Relaxed structures from a DFT study of these cases:
- B on C's site with added H near the interface of SiO2 on 4H-SiC(11-20)
- B on C's site near the interface of SiO2 on 4H-SiC(11-20)

They can include metastable forms and reference structures, such as a clean host or a free molecule. Learned potentials proposed many of the starting structures, and made any amorphous part.

A periodic cell (BC79H4O57Si106, charge -1), relaxed in r2SCAN:
247
Lattice="10.6618 0 0 0 10.0772 0 0.455 0.5969 26.1351" pbc="T T T"
C 8.104 2.12 0.519
Si 2.806 0.161 0.619
C 2.824 2.084 0.581
C 6.42 9.525 0.613
Si 8.121 0.217 0.712
Si 4.572 5.194 0.717
C 4.553 7.083 0.655
C 10.051 7.227 0.737
Si 6.344 7.629 0.66
Si 1.02 2.639 0.766
Si 6.331 2.73 0.767
C 0.933 4.536 0.773
C 6.338 4.602 0.811
Si 9.921 5.358 0.783
C 1.087 9.519 0.753
Si 1.176 7.675 0.885
Si 9.021 2.735 2.137
Si 0.127 0.177 2.224
Si 5.449 0.155 2.162
Si 3.697 2.674 2.185
C 3.685 4.557 2.234
C 7.271 7.113 2.216
Si 3.72 7.718 2.248
Si 9.048 7.777 2.233
C 3.675 9.622 2.19
C 9.015 9.664 2.224
C 5.462 2.044 2.253
C 0.12 2.061 2.257
C 9.028 4.626 2.264
Si 1.912 5.167 2.286
Si 7.249 5.229 2.307
C 1.984 7.038 2.366
Si 2.802 0.172 3.747
C 2.794 2.064 3.734
C 8.134 2.093 3.716
C 6.358 9.621 3.72
Si 8.129 0.2 3.759
Si 1.012 2.685 3.795
Si 6.351 2.687 3.784
C 1.017 4.567 3.813
C 6.35 4.578 3.809
Si 4.578 5.204 3.782
Si 9.91 5.218 3.807
C 4.613 7.104 3.766
C 9.916 7.12 3.778
Si 1.037 7.724 3.822
Si 6.38 7.737 3.765
C 1.028 9.614 3.759
Si 0.134 0.172 5.311
Si 5.465 0.171 5.288
C 0.129 2.063 5.321
C 5.464 2.065 5.312
Si 3.685 2.688 5.294
Si 9.017 2.698 5.295
C 3.688 4.578 5.312
C 9.019 4.585 5.327
Si 1.913 5.207 5.34
Si 7.242 5.213 5.339
C 1.922 7.103 5.341
C 7.254 7.109 5.304
Si 3.701 7.728 5.305
Si 9.025 7.738 5.318
C 3.689 9.618 5.285
C 9.014 9.63 5.296
Si 2.801 0.171 6.839
Si 8.128 0.177 6.845
C 2.796 2.066 6.828
C 8.127 2.071 6.834
C 4.586 7.105 6.825
C 9.914 7.111 6.848
Si 6.359 7.731 6.847
C 1.021 9.62 6.846
C 6.352 9.62 6.829
Si 1.019 2.69 6.866
Si 6.349 2.691 6.861
C 1.023 4.579 6.868
C 6.354 4.58 6.865
Si 4.579 5.211 6.858
Si 9.91 5.214 6.866
Si 1.03 7.731 6.871
C 5.462 2.067 8.394
C 10.788 2.069 8.402
Si 3.682 2.691 8.379
Si 9.014 2.695 8.391
C 3.692 4.578 8.386
C 9.021 4.582 8.392
Si 1.918 5.211 8.41
Si 7.244 5.214 8.407
C 1.921 7.107 8.391
C 7.248 7.108 8.377
Si 3.699 7.726 8.37
Si 9.021 7.732 8.391
C 3.686 9.616 8.369
C 9.014 9.623 8.378
Si 5.462 10.247 8.387
Si 10.791 10.252 8.396
C 2.785 2.058 9.892
C 8.124 2.069 9.926
C 1.03 4.58 9.942
C 6.361 4.582 9.941
Si 4.58 5.21 9.942
Si 9.919 5.215 9.93
C 4.586 7.102 9.873
C 9.925 7.108 9.909
Si 1.029 7.731 9.932
Si 6.363 7.723 9.931
C 1.013 9.624 9.929
C 6.348 9.617 9.922
Si 8.124 10.248 9.928
Si 2.791 10.25 9.917
Si 1.018 2.695 9.954
Si 6.345 2.693 9.95
Si 3.669 2.67 11.435
C 1.906 7.108 11.448
C 7.312 7.11 11.439
Si 3.694 7.728 11.427
C 3.67 9.629 11.443
C 5.451 2.064 11.485
C 10.783 2.084 11.514
Si 9.012 2.697 11.47
C 3.689 4.53 11.453
C 9.04 4.583 11.46
Si 1.94 5.216 11.484
Si 7.257 5.215 11.485
Si 9.063 7.736 11.461
C 9.017 9.625 11.456
Si 5.443 10.249 11.47
Si 10.791 10.26 11.484
C 2.741 2.029 12.92
B 4.657 7.023 12.897
C 8.105 2.047 12.999
Si 6.345 2.678 13.049
C 6.397 4.54 13.033
Si 4.596 5.128 13.019
Si 9.957 5.237 12.98
C 9.959 7.117 13.011
Si 1.084 7.74 13.026
Si 6.401 7.752 12.969
C 1.003 9.62 13.022
C 6.325 9.656 13
Si 2.775 10.226 13.003
Si 8.094 10.233 12.994
Si 1.032 2.731 13.071
C 1.088 4.628 13.058
Si 8.983 2.738 14.446
Si 3.867 7.685 14.431
Si 3.567 2.567 14.458
C 9.043 4.615 14.491
Si 7.283 5.306 14.504
C 7.286 7.164 14.532
Si 9.032 7.704 14.546
C 3.711 9.534 14.524
C 8.996 9.56 14.473
Si 10.701 10.22 14.525
C 5.366 2.033 14.579
C 10.726 2.04 14.596
C 3.709 4.454 14.617
Si 2.005 5.332 14.618
C 2.057 7.218 14.572
Si 5.451 10.217 14.596
H 8.498 9.938 15.374
H 2.875 2.008 15.635
O 0.969 5.039 15.845
O 4.74 7.298 15.83
O 3.025 9.527 15.84
O 5.483 2.688 15.896
O 6.425 5.011 15.869
Si 10.027 5.315 15.924
O 9.729 6.927 15.871
O 0.539 9.478 15.895
O 6.219 9.471 15.852
O 8.453 2.343 15.97
O 0.343 2.426 16.011
Si 4.983 4.276 15.989
Si 6.291 7.819 15.987
Si 1.773 8.424 15.975
Si 9.684 2.808 16.945
O 9.606 4.426 17.234
O 4.36 4.606 17.44
O 6.956 7.492 17.45
O 1.654 7.624 17.373
O 9.672 2.064 18.352
Si 7.176 8.133 18.922
Si 4.564 4.27 18.989
Si 1.739 7.795 18.962
O 8.62 8.887 18.991
O 3.323 8.01 19.247
O 5.869 9.071 19.166
O 4.051 2.786 19.295
O 6.128 4.338 19.377
O 0.653 8.93 19.39
O 3.685 10.412 19.639
Si 9.316 2.115 19.918
O 3.738 5.284 19.916
O 1.398 6.474 19.851
Si 4.415 9.017 19.864
Si 9.848 9.218 20.015
Si 3.311 1.743 20.245
O 1.725 2.025 20.241
O 7.765 2.45 20.174
O 7.209 7.097 20.163
O 9.7 0.67 20.488
O 10.169 3.214 20.739
Si 6.881 3.701 20.659
Si 2.465 5.704 20.805
Si 0.992 2.989 21.311
O 7.753 4.867 21.341
O 1.733 4.416 21.436
O 9.731 8.401 21.397
O 4.614 8.65 21.427
Si 7.186 6.351 21.595
O 3.722 1.784 21.807
O 5.812 3.255 21.765
O 3.028 6.615 22.029
O 5.666 6.351 22.171
Si 4.422 7.366 22.389
Si 5.005 2.21 22.67
O 8.116 6.998 22.75
O 1.014 2.295 22.787
Si 8.993 8.351 22.823
O 5.907 0.925 22.984
O 7.996 9.578 23.133
Si 7.198 0.664 23.922
O 8.084 2.028 23.925
O 4.422 7.889 23.914
O 4.539 2.897 24.044
O 10.046 3.775 24.047
O 10.139 8.28 23.97
Si 0.863 3.131 24.161
O 2.229 4.019 24.337
O 7.596 4.563 24.433
Si 8.648 3.305 24.747
Si 3.641 3.668 25.125
Si 3.967 8.353 25.38
Si 10.306 8.982 25.408
O 6.479 10.475 25.379
O 4.32 5.098 25.528
Si 7.77 5.798 25.503
O 7.45 7.422 25.462
O 0.972 9.958 25.524
O 3.874 9.993 25.477
O 9.152 10.118 25.524
O 0.762 2.452 25.633
H 6.018 2.888 25.737
O 9.38 5.656 25.677
O 2.476 7.747 25.699
H 1.915 5.53 26.038

A periodic cell (BC79H4O57Si106, net moment 1 μB), relaxed in r2SCAN:
247
Lattice="10.6618 0 0 0 10.0772 0 0.455 0.5969 26.1351" pbc="T T T"
C 8.115 2.122 0.516
Si 2.816 0.165 0.615
C 2.835 2.087 0.581
C 6.431 9.527 0.61
Si 8.131 0.22 0.708
Si 4.583 5.197 0.712
C 4.564 7.086 0.653
C 10.062 7.23 0.736
Si 6.355 7.632 0.656
Si 1.031 2.643 0.763
Si 6.341 2.733 0.762
C 0.944 4.539 0.771
C 6.348 4.604 0.808
Si 9.932 5.361 0.778
C 1.098 9.523 0.751
Si 1.187 7.678 0.881
Si 9.032 2.738 2.131
Si 0.137 0.18 2.218
Si 5.459 0.159 2.156
Si 3.708 2.677 2.179
C 3.696 4.561 2.232
C 7.282 7.116 2.215
Si 3.731 7.721 2.243
Si 9.058 7.78 2.228
C 3.686 9.625 2.188
C 9.026 9.667 2.223
C 5.473 2.047 2.252
C 0.13 2.064 2.256
C 9.038 4.629 2.261
Si 1.922 5.171 2.281
Si 7.26 5.232 2.301
C 1.994 7.041 2.364
Si 2.812 0.176 3.741
C 2.805 2.068 3.734
C 8.145 2.096 3.715
C 6.368 9.624 3.719
Si 8.139 0.203 3.753
Si 1.023 2.689 3.789
Si 6.362 2.69 3.778
C 1.027 4.57 3.811
C 6.36 4.58 3.807
Si 4.588 5.207 3.776
Si 9.921 5.221 3.8
C 4.623 7.107 3.765
C 9.926 7.123 3.777
Si 1.046 7.727 3.816
Si 6.39 7.74 3.758
C 1.038 9.617 3.757
Si 0.144 0.176 5.303
Si 5.475 0.175 5.28
C 0.139 2.067 5.32
C 5.475 2.068 5.311
Si 3.695 2.691 5.287
Si 9.027 2.701 5.288
C 3.698 4.581 5.312
C 9.029 4.588 5.326
Si 1.923 5.211 5.333
Si 7.252 5.216 5.332
C 1.932 7.107 5.34
C 7.264 7.112 5.304
Si 3.71 7.731 5.297
Si 9.034 7.742 5.311
C 3.7 9.621 5.283
C 9.024 9.633 5.295
Si 2.81 0.175 6.829
Si 8.139 0.18 6.837
C 2.807 2.07 6.828
C 8.137 2.075 6.834
C 4.595 7.108 6.824
C 9.923 7.114 6.848
Si 6.369 7.735 6.839
C 1.032 9.623 6.844
C 6.363 9.623 6.828
Si 1.028 2.694 6.858
Si 6.36 2.694 6.853
C 1.032 4.582 6.867
C 6.363 4.584 6.864
Si 4.588 5.214 6.85
Si 9.919 5.217 6.859
Si 1.038 7.734 6.861
C 5.472 2.071 8.395
C 10.799 2.072 8.402
Si 3.693 2.694 8.372
Si 9.023 2.698 8.383
C 3.7 4.581 8.389
C 9.029 4.585 8.391
Si 1.925 5.214 8.401
Si 7.254 5.217 8.398
C 1.929 7.11 8.39
C 7.258 7.112 8.378
Si 3.706 7.73 8.356
Si 9.031 7.737 8.383
C 3.697 9.62 8.367
C 9.025 9.626 8.377
Si 5.474 10.252 8.376
Si 10.801 10.256 8.385
C 2.796 2.066 9.896
C 8.134 2.073 9.927
Si 1.024 2.697 9.947
Si 6.357 2.696 9.942
C 1.034 4.582 9.941
C 6.369 4.585 9.941
Si 4.591 5.21 9.932
Si 9.923 5.218 9.923
C 4.6 7.102 9.865
C 9.929 7.112 9.912
Si 1.035 7.735 9.92
Si 6.375 7.731 9.919
C 1.026 9.628 9.925
C 6.361 9.623 9.921
Si 2.802 10.256 9.903
Si 8.138 10.254 9.92
Si 3.678 2.668 11.436
C 1.919 7.108 11.441
C 7.309 7.115 11.447
Si 3.695 7.736 11.383
C 3.688 9.629 11.434
C 5.459 2.072 11.488
C 10.79 2.084 11.515
Si 9.02 2.702 11.465
C 3.694 4.545 11.464
C 9.043 4.588 11.462
Si 1.936 5.214 11.476
Si 7.26 5.22 11.477
Si 9.075 7.742 11.461
C 9.029 9.63 11.457
Si 5.462 10.255 11.46
Si 10.803 10.261 11.473
C 2.752 2.019 12.925
B 4.689 7.04 12.868
C 8.11 2.064 13.001
Si 6.346 2.684 13.048
C 6.385 4.571 13.037
Si 9.96 5.235 12.979
C 9.975 7.116 13.011
Si 1.098 7.735 13.011
Si 6.449 7.788 12.987
C 1.02 9.613 13.014
C 6.354 9.669 12.999
Si 2.783 10.215 12.978
Si 8.122 10.248 12.995
Si 1.035 2.724 13.068
C 1.092 4.619 13.055
Si 4.561 5.091 13.054
Si 3.57 2.545 14.469
Si 8.992 2.742 14.451
C 9.049 4.619 14.493
Si 7.295 5.309 14.511
C 7.31 7.168 14.54
Si 3.89 7.62 14.493
Si 9.06 7.706 14.549
C 3.755 9.512 14.486
C 9.021 9.564 14.478
Si 10.727 10.226 14.517
C 5.372 2.026 14.585
C 10.736 2.042 14.597
C 3.707 4.436 14.636
Si 1.992 5.298 14.617
C 2.08 7.181 14.557
Si 5.494 10.212 14.592
H 8.53 9.945 15.382
H 2.883 1.978 15.646
O 0.969 5.028 15.849
O 4.789 7.253 15.837
O 3.109 9.41 15.795
O 5.489 2.67 15.902
O 6.433 4.998 15.866
Si 10.028 5.312 15.934
O 9.759 6.931 15.871
O 0.612 9.492 15.875
O 6.228 9.458 15.857
O 8.459 2.34 15.969
O 0.347 2.423 16.012
Si 4.996 4.259 16.014
Si 6.338 7.811 16.008
Si 1.779 8.376 15.965
Si 9.687 2.8 16.956
O 9.603 4.421 17.235
O 4.372 4.6 17.45
O 1.675 7.601 17.363
O 6.997 7.478 17.456
O 9.674 2.053 18.353
Si 7.202 8.121 18.941
Si 4.579 4.269 19.009
Si 1.759 7.787 18.963
O 8.642 8.879 18.993
O 3.341 8.024 19.216
O 5.889 9.052 19.153
O 4.026 2.802 19.305
O 6.148 4.31 19.369
O 0.666 8.918 19.37
O 3.732 10.42 19.625
O 1.427 6.466 19.848
Si 9.332 2.106 19.929
O 3.778 5.315 19.917
Si 4.436 9.014 19.859
Si 9.87 9.209 20.02
O 1.728 1.984 20.25
O 7.781 2.433 20.187
O 7.229 7.082 20.171
Si 3.32 1.732 20.254
O 9.726 0.661 20.489
O 10.191 3.211 20.73
Si 6.894 3.686 20.666
Si 2.491 5.697 20.81
Si 1.011 2.972 21.31
O 7.764 4.853 21.346
O 1.774 4.39 21.411
O 9.754 8.389 21.398
O 4.626 8.637 21.417
Si 7.202 6.339 21.608
O 3.73 1.769 21.813
O 5.812 3.247 21.759
O 3.041 6.608 22.036
O 5.682 6.346 22.178
Si 4.436 7.361 22.393
Si 5.014 2.201 22.674
O 1.024 2.292 22.789
O 8.139 6.99 22.753
Si 9.012 8.346 22.825
O 5.923 0.919 22.98
O 8.013 9.574 23.127
Si 7.214 0.66 23.918
O 8.095 2.027 23.922
O 4.436 7.895 23.912
O 4.55 2.894 24.045
O 10.056 3.777 24.044
O 10.157 8.278 23.971
Si 0.872 3.132 24.162
O 2.239 4.02 24.335
O 7.605 4.564 24.43
Si 8.659 3.306 24.741
Si 3.652 3.669 25.121
Si 3.978 8.357 25.378
Si 10.318 8.985 25.406
O 6.491 10.473 25.375
O 4.331 5.1 25.525
Si 7.78 5.8 25.498
O 7.462 7.424 25.46
O 0.983 9.961 25.524
O 3.886 9.997 25.476
O 9.163 10.119 25.521
O 0.771 2.454 25.634
H 6.027 2.887 25.735
O 9.39 5.657 25.674
O 2.488 7.75 25.698
H 1.926 5.533 26.036

A periodic cell (BC79H4O57Si106, charge +1), relaxed in r2SCAN:
247
Lattice="10.6618 0 0 0 10.0772 0 0.455 0.5969 26.1351" pbc="T T T"
C 8.104 2.129 0.513
Si 2.805 0.174 0.61
C 2.823 2.095 0.578
C 6.42 9.534 0.605
Si 8.12 0.228 0.702
Si 4.571 5.204 0.707
C 4.552 7.094 0.652
C 10.051 7.238 0.734
Si 6.343 7.639 0.651
C 1.088 9.531 0.748
Si 1.02 2.651 0.76
Si 6.33 2.74 0.757
C 0.933 4.547 0.767
C 6.336 4.612 0.804
Si 9.921 5.369 0.772
Si 1.176 7.686 0.877
Si 5.448 0.167 2.149
Si 9.02 2.746 2.123
Si 0.125 0.189 2.212
C 5.461 2.055 2.249
Si 3.697 2.686 2.174
C 3.684 4.569 2.23
C 7.27 7.124 2.213
Si 3.719 7.729 2.238
Si 9.046 7.788 2.222
C 3.675 9.633 2.185
C 9.014 9.675 2.219
C 0.118 2.073 2.254
C 9.026 4.637 2.258
Si 1.911 5.179 2.275
Si 7.248 5.24 2.295
C 1.983 7.049 2.363
Si 2.8 0.184 3.733
Si 8.126 0.212 3.745
C 2.793 2.076 3.732
C 8.132 2.105 3.712
C 6.356 9.632 3.716
Si 1.011 2.697 3.782
Si 6.35 2.699 3.771
C 1.015 4.578 3.809
C 6.347 4.589 3.805
Si 4.576 5.216 3.769
Si 9.908 5.23 3.793
C 4.611 7.115 3.765
C 9.913 7.131 3.775
Si 1.034 7.736 3.809
Si 6.378 7.748 3.752
C 1.027 9.626 3.755
Si 0.131 0.185 5.293
Si 5.463 0.183 5.271
C 0.127 2.075 5.318
C 5.462 2.076 5.309
Si 3.684 2.7 5.279
Si 9.015 2.71 5.279
C 3.685 4.59 5.311
C 9.016 4.596 5.324
Si 1.911 5.22 5.326
Si 7.24 5.225 5.324
C 1.92 7.115 5.338
C 7.251 7.121 5.303
Si 3.697 7.74 5.29
Si 9.021 7.75 5.303
C 3.688 9.629 5.28
C 9.012 9.641 5.292
Si 2.797 0.185 6.817
Si 8.126 0.189 6.827
C 2.794 2.079 6.827
C 8.124 2.083 6.831
Si 1.015 2.703 6.849
Si 6.347 2.703 6.844
Si 4.576 5.223 6.843
Si 9.906 5.226 6.85
C 4.582 7.117 6.826
C 9.91 7.122 6.847
Si 6.356 7.744 6.831
C 1.019 9.632 6.84
C 6.35 9.632 6.825
C 1.019 4.59 6.866
C 6.349 4.592 6.862
Si 1.025 7.743 6.852
Si 3.692 7.74 8.349
C 5.457 2.08 8.393
C 10.785 2.08 8.399
Si 3.68 2.706 8.362
Si 9.009 2.705 8.373
C 3.685 4.591 8.392
C 9.014 4.593 8.389
Si 1.909 5.222 8.393
Si 7.24 5.225 8.388
C 1.916 7.118 8.389
C 7.244 7.12 8.378
Si 9.017 7.745 8.373
C 3.685 9.631 8.361
C 9.012 9.634 8.375
Si 5.462 10.261 8.364
Si 10.788 10.265 8.372
C 2.783 2.085 9.899
C 8.118 2.08 9.924
Si 1.006 2.705 9.938
Si 6.344 2.704 9.93
C 1.017 4.589 9.941
C 6.352 4.593 9.94
Si 4.579 5.222 9.924
Si 9.904 5.224 9.915
C 4.587 7.112 9.873
C 9.914 7.119 9.91
Si 1.019 7.743 9.907
Si 6.364 7.742 9.912
C 1.015 9.636 9.919
C 6.349 9.632 9.917
Si 2.789 10.27 9.883
Si 8.126 10.261 9.909
Si 3.665 2.679 11.435
C 1.903 7.112 11.439
C 7.294 7.119 11.447
Si 3.667 7.749 11.366
C 3.678 9.639 11.419
Si 5.457 10.264 11.449
C 5.443 2.082 11.488
C 10.771 2.083 11.511
Si 9 2.707 11.455
C 3.68 4.581 11.482
C 9.022 4.592 11.461
Si 1.909 5.219 11.469
Si 7.243 5.228 11.466
Si 9.061 7.746 11.452
C 9.018 9.634 11.454
Si 10.786 10.262 11.455
C 2.733 2.017 12.922
B 4.654 7.156 12.918
Si 2.75 10.211 12.931
C 8.088 2.076 13.001
Si 6.322 2.691 13.04
C 1.067 4.608 13.048
C 6.349 4.603 13.04
Si 9.934 5.232 12.975
C 9.957 7.113 13.008
Si 1.074 7.726 12.994
Si 6.462 7.792 12.99
C 1.002 9.605 13.004
C 6.363 9.672 12.989
Si 8.127 10.256 12.99
Si 1.007 2.717 13.058
Si 4.524 5.096 13.082
C 3.757 9.518 14.44
Si 3.545 2.529 14.468
Si 8.972 2.744 14.454
C 9.03 4.62 14.493
Si 7.282 5.302 14.518
Si 9.053 7.701 14.55
C 9.022 9.561 14.487
Si 10.723 10.235 14.505
C 5.347 2.009 14.586
C 10.716 2.044 14.593
C 3.682 4.425 14.649
Si 1.942 5.248 14.616
C 2.029 7.13 14.564
C 7.303 7.161 14.551
Si 3.842 7.486 14.616
Si 5.522 10.19 14.573
H 8.533 9.946 15.391
H 2.861 1.957 15.647
O 3.183 9.213 15.689
O 5.46 2.635 15.9
O 0.941 4.993 15.86
O 6.42 4.958 15.862
Si 10.003 5.301 15.944
O 9.774 6.932 15.866
O 4.801 7.179 15.901
O 6.189 9.425 15.857
O 0.682 9.538 15.857
O 8.434 2.333 15.963
O 0.32 2.412 16.011
Si 4.981 4.231 16.035
Si 6.349 7.784 16.033
Si 1.702 8.302 15.952
Si 9.659 2.786 16.963
O 9.566 4.41 17.235
O 1.664 7.584 17.366
O 4.356 4.577 17.459
O 7.023 7.461 17.464
O 9.65 2.036 18.353
Si 4.568 4.268 19.03
Si 1.75 7.788 18.98
Si 7.205 8.11 18.959
O 8.637 8.877 18.997
O 5.881 9.029 19.134
O 3.33 8.04 19.192
O 3.992 2.813 19.326
O 6.142 4.299 19.365
O 0.653 8.918 19.357
O 3.753 10.428 19.616
Si 9.32 2.101 19.938
O 3.78 5.341 19.912
O 1.423 6.468 19.857
Si 4.434 9.012 19.856
Si 9.863 9.206 20.03
O 7.77 2.426 20.192
O 7.228 7.072 20.183
Si 3.308 1.721 20.269
O 1.714 1.952 20.257
O 9.72 0.658 20.495
O 10.188 3.211 20.717
Si 6.882 3.678 20.673
Si 2.49 5.692 20.818
Si 1.004 2.959 21.308
O 1.783 4.371 21.392
O 7.752 4.843 21.354
O 9.752 8.379 21.399
O 4.618 8.624 21.407
Si 7.197 6.329 21.625
O 5.782 3.242 21.747
O 3.715 1.749 21.826
O 3.033 6.603 22.044
O 5.675 6.342 22.187
Si 4.429 7.357 22.399
Si 5.001 2.194 22.68
O 1.009 2.291 22.79
O 8.137 6.985 22.761
Si 9.007 8.344 22.83
O 5.919 0.918 22.975
O 8.008 9.574 23.121
Si 7.21 0.661 23.915
O 8.088 2.031 23.917
O 4.428 7.905 23.911
O 4.542 2.896 24.045
O 10.045 3.784 24.039
O 10.154 8.281 23.971
Si 0.859 3.137 24.16
O 2.228 4.022 24.329
O 7.592 4.569 24.427
Si 8.648 3.312 24.735
Si 3.641 3.675 25.117
Si 3.967 8.367 25.376
Si 10.309 8.993 25.404
O 6.482 10.477 25.37
O 4.318 5.106 25.521
Si 7.769 5.806 25.493
O 7.45 7.431 25.457
O 0.973 9.97 25.522
O 3.876 10.006 25.473
O 9.152 10.125 25.516
O 0.757 2.462 25.634
H 6.015 2.891 25.732
O 9.379 5.664 25.67
O 2.478 7.758 25.696
H 1.915 5.54 26.032

A periodic cell (BC79H4O57Si106, charge +3), relaxed in r2SCAN:
247
Lattice="10.6618 0 0 0 10.0772 0 0.455 0.5969 26.1351" pbc="T T T"
C 8.122 2.114 0.509
Si 2.827 0.161 0.594
C 2.849 2.079 0.572
C 4.577 7.081 0.636
Si 6.368 7.629 0.644
C 6.441 9.524 0.62
Si 8.143 0.218 0.697
Si 6.353 2.731 0.747
Si 4.595 5.19 0.685
C 10.075 7.222 0.727
C 1.11 9.514 0.735
Si 1.046 2.638 0.755
C 0.961 4.534 0.764
C 6.361 4.602 0.797
Si 9.948 5.355 0.755
Si 1.199 7.671 0.862
Si 5.477 0.155 2.147
Si 9.05 2.735 2.107
Si 0.154 0.178 2.197
C 5.49 2.043 2.249
Si 3.728 2.674 2.158
C 3.715 4.557 2.223
C 7.3 7.114 2.213
Si 3.747 7.718 2.218
Si 9.075 7.777 2.208
C 3.704 9.621 2.179
C 9.044 9.663 2.218
C 0.149 2.062 2.258
C 9.056 4.625 2.251
Si 1.942 5.169 2.261
Si 7.279 5.23 2.279
C 2.012 7.039 2.357
Si 2.833 0.175 3.716
Si 8.162 0.203 3.733
C 2.828 2.066 3.732
C 8.168 2.095 3.712
Si 4.612 5.206 3.75
Si 6.413 7.74 3.741
C 6.393 9.622 3.718
Si 1.047 2.688 3.772
Si 6.387 2.691 3.756
C 1.051 4.569 3.807
C 6.383 4.58 3.802
Si 9.944 5.22 3.776
C 4.645 7.105 3.759
C 9.949 7.121 3.772
Si 1.068 7.727 3.795
C 1.063 9.616 3.751
Si 0.172 0.178 5.278
Si 5.505 0.177 5.253
C 0.168 2.067 5.323
C 5.503 2.069 5.31
Si 3.725 2.692 5.262
Si 9.057 2.703 5.263
C 3.725 4.581 5.308
C 9.057 4.588 5.322
Si 1.951 5.211 5.31
Si 7.282 5.217 5.306
C 1.96 7.107 5.34
C 7.291 7.113 5.308
Si 3.735 7.733 5.269
Si 9.062 7.743 5.288
C 3.731 9.62 5.277
C 9.056 9.633 5.289
Si 2.84 0.181 6.791
Si 8.178 0.185 6.808
C 2.84 2.072 6.831
C 8.171 2.077 6.833
Si 1.061 2.697 6.838
Si 6.397 2.701 6.824
Si 4.622 5.211 6.822
Si 9.951 5.218 6.834
C 4.629 7.106 6.826
C 9.954 7.114 6.848
Si 1.065 7.738 6.84
Si 6.404 7.739 6.823
C 1.068 9.625 6.843
C 6.401 9.625 6.818
C 1.064 4.585 6.868
C 6.395 4.588 6.863
Si 3.732 2.698 8.345
Si 3.731 7.738 8.311
Si 5.518 10.266 8.325
C 0.176 2.076 8.409
C 5.509 2.081 8.394
Si 9.062 2.703 8.357
C 3.731 4.583 8.393
C 9.064 4.588 8.389
Si 1.952 5.212 8.385
Si 7.295 5.223 8.371
C 1.96 7.113 8.409
C 7.294 7.117 8.401
Si 9.068 7.741 8.359
C 3.742 9.624 8.357
C 9.073 9.628 8.37
Si 0.181 10.264 8.361
Si 2.833 10.264 9.84
C 2.839 2.072 9.913
C 8.174 2.08 9.925
Si 1.046 2.7 9.942
Si 6.412 2.716 9.905
C 6.411 4.606 9.945
Si 4.64 5.199 9.895
Si 9.947 5.21 9.91
C 4.656 7.093 9.875
C 9.949 7.107 9.923
Si 1.047 7.742 9.909
Si 6.434 7.751 9.925
C 1.077 9.631 9.942
C 6.42 9.633 9.88
Si 8.204 10.268 9.883
C 1.069 4.586 9.95
Si 3.614 7.714 11.197
Si 5.568 10.318 11.341
Si 3.707 2.664 11.438
C 3.761 9.615 11.443
C 9.082 9.633 11.441
C 5.5 2.085 11.489
C 10.825 2.093 11.532
Si 9.051 2.705 11.455
C 3.733 4.601 11.476
C 9.064 4.596 11.469
Si 1.935 5.202 11.485
Si 7.295 5.249 11.472
C 1.943 7.101 11.499
Si 9.121 7.751 11.46
Si 10.851 10.274 11.479
C 7.281 7.169 11.554
C 2.791 2.05 12.948
B 6.897 7.814 12.949
C 6.41 9.528 12.948
C 8.124 2.042 13.005
Si 6.389 2.687 13.037
C 6.393 4.606 13.022
Si 9.984 5.233 12.983
C 10.014 7.121 12.998
Si 4.792 8.534 12.952
C 1.061 9.626 13.042
Si 8.207 10.225 12.965
Si 2.786 10.272 12.99
Si 1.048 2.735 13.092
C 1.121 4.631 13.068
Si 4.597 4.878 13.057
Si 1.127 7.753 13.098
C 3.948 9.499 14.234
C 7.278 7.213 14.357
Si 3.61 2.571 14.498
Si 9.013 2.727 14.48
C 9.049 4.612 14.483
Si 7.32 5.336 14.483
Si 9.078 7.705 14.495
C 9.043 9.558 14.468
C 10.768 2.036 14.625
C 5.421 2.079 14.582
C 3.752 4.502 14.64
Si 2.004 5.344 14.632
Si 10.762 10.217 14.569
Si 5.572 10.284 14.626
C 2.02 7.219 14.69
Si 3.522 8.134 15.349
H 8.555 9.942 15.373
H 2.934 2.063 15.708
O 4.868 7.287 15.684
O 0.958 4.998 15.82
O 6.453 5.114 15.849
O 9.708 6.913 15.819
O 6.286 9.486 15.837
O 5.583 2.748 15.866
Si 6.406 7.826 15.948
O 0.574 9.471 15.939
O 8.487 2.313 15.982
O 0.369 2.419 16.027
Si 10.021 5.285 15.95
Si 5.046 4.322 16.056
Si 1.365 8.11 16.342
O 2.864 8.698 16.698
Si 9.71 2.769 17.002
O 9.594 4.399 17.234
O 4.327 4.619 17.433
O 7.076 7.457 17.356
O 0.957 7.239 17.622
O 9.736 2.022 18.383
Si 7.037 8.053 18.917
O 5.553 8.699 18.948
Si 4.407 4.295 19.039
O 8.351 9.003 19.032
Si 1.35 7.671 19.171
O 3.875 2.811 19.279
O 2.922 8.005 19.259
O 5.966 4.401 19.41
O 0.369 8.927 19.417
O 3.712 10.393 19.531
O 3.508 5.355 19.824
Si 4.17 8.887 19.783
Si 9.26 2.14 19.943
O 7.714 2.555 19.978
O 7.181 7.041 20.15
Si 9.589 9.252 20.079
Si 3.246 1.667 20.224
O 1.126 6.429 20.173
O 1.643 1.862 20.271
O 9.494 0.694 20.569
Si 6.802 3.712 20.622
O 10.149 3.182 20.781
Si 2.339 5.634 20.922
O 7.699 4.834 21.332
O 4.447 8.548 21.334
Si 0.962 2.855 21.356
O 9.537 8.373 21.408
O 1.773 4.245 21.476
Si 7.138 6.315 21.609
O 5.774 3.164 21.706
O 3.692 1.699 21.771
O 5.604 6.315 22.126
O 2.978 6.498 22.129
Si 4.358 7.315 22.383
Si 4.962 2.151 22.645
O 0.988 2.178 22.834
O 8.038 6.94 22.797
Si 8.904 8.302 22.882
O 5.859 0.875 22.995
O 7.921 9.525 23.205
Si 7.15 0.654 23.937
O 8.049 2.009 23.914
O 4.435 7.901 23.882
O 4.525 2.886 24.004
O 10.048 3.735 24.034
O 10.111 8.25 23.966
Si 0.855 3.076 24.174
O 2.214 3.98 24.34
O 7.602 4.55 24.424
Si 8.644 3.283 24.717
Si 3.647 3.658 25.096
Si 3.985 8.352 25.352
Si 10.321 8.975 25.387
O 6.466 10.497 25.413
O 4.33 5.087 25.512
Si 7.797 5.792 25.479
O 7.486 7.42 25.464
O 0.998 9.941 25.508
O 3.89 9.989 25.461
O 9.178 10.117 25.521
O 0.757 2.432 25.662
H 6.021 2.888 25.729
O 9.406 5.643 25.659
O 2.504 7.732 25.692
H 1.942 5.523 26.026
